Simulation summary

hybrid DFT (HSE06) predicts that Sr4BrCl7 (Pm) has an avg. distance from Br to its 3 NNs of 3.112 Å and an avg. distance from Cl to its 3 NNs of 2.964 Å.
r2SCAN+D3(BJ) predicts that monoclinic Cd4Br5Cl3 (Pm) has an avg. distance from Br to its 3 NNs of 2.769 Å and an avg. distance from Cl to its 3 NNs of 2.665 Å.